Simulation summary

Calculations on orthorhombic GaY2As3 [Cmcm] (P = 6 GPa) with AM05 yield a near-Fermi-level density of states (DOS, window half-width ≈ 0.4 eV) of 0.203 states/eV per atom.